DFT results

According to r2SCAN+rVV10//rev-vdW-DF2, scission of surface-bound CCCCC into surface-bound CCC and C2 on the Al termination of θ-CuAl<sub>2</sub>(001) (remark: the same calculation in rev-vdW-DF2 missed its lab check; the surface itself rearranges) has an activation barrier from the adsorbed reactant of 1.59 eV.
At the r2SCAN+rVV10 level, the reaction Al-O + NH3 → Al-NH2 + H-O of one molecule with one Al-O bond in amorphous-phase Al<sub>2</sub>O<sub>3</sub> (at the TS geometry, for one 1.82 Å bond chosen as representative, with 5 O around the Al under attack and 3 Al around the leaving O, at 118° and 132° to the bond) (remark: a learned potential made the glass; other bonds change too; the attacked bond doesn't fully break) shows an imaginary wavenumber with the rest of the glass held still of 612 cm-1, a distance from the attacked Al to the leaving O of 1.82 Å, a distance from the attacked Al to the molecule's N of 2.28 Å, a distance from the molecule's N to the transferred H of 1.33 Å and a distance from the leaving O to the transferred H of 1.14 Å.
According to rev-vdW-DF2 on r2SCAN+rVV10 geometries, In single atom on pristine 1T-phase ZrS<sub>2</sub> monolayer, free-standing (remark: not checked against measurements; may not be converged) has a barrier to pass through the sheet from where it lands of 4.93 eV.
According to r2SCAN+rVV10, a lone nickel (Ni) atom on free-standing pristine monolayer h-BN, lattice stretched 2% in both in-plane directions (at the relaxed adatom position) (remark: this method missed its lab check) has a distance from the sheet's mid-plane of 1.76 Å.
According to r2SCAN+rVV10, the reaction Al-N + HBr → Al-Br + H-N of one molecule with one Al-N bond in amorphous AlN (at one 1.84 Å bond picked for a low transition state and for a low product, with the attacked Al bonded to 4 N, and the leaving N to 3 Al at angles of 104° and 120° to the bond) (remark: a learned potential made the glass) has a computed gap of the cell at Γ (before the molecule comes) of 2.69 eV.
According to r²SCAN, InPt<sub>4</sub>La (F-43m) (relaxed using the r2SCAN functional) has a product ρλ of resistivity and mean free path (constant mean free path) of 20.0 ×10⁻¹⁶ Ω m².
According to RPBE//rev-vdW-DF2, the carbon-depositing step COH* → OH* + C* on mixed silicon/titanium-terminated Ti<sub>5</sub>Si<sub>3</sub>(0001) (remark: the program warned about an electronic state; its magnetic state may differ from rev-vdW-DF2's) has an activation barrier from the adsorbed reactant of 0.48 eV.
At the ωB97M-V/SMD//B3LYP-D4 level, the second transition state in the aqueous cleavage of the Ga-O bond of Ga(OH)2(H2O)-OIn(OH)2(H2O) (a cluster model of an oxide of In, Ga, Zn or Sn, such as IGZO or ITO) by H3PO4 (3 further explicit waters, etchant at 1 mol/L, a path on which the metal first binds the new group; at this point: Ga-O breaks) shows a Ga-O Wiberg bond order (bond to the leaving group) of 0.12, an intrinsic atomic orbital charge on the central Ga of 1.35 e and an intrinsic atomic orbital charge on the leaving O of -0.93 e.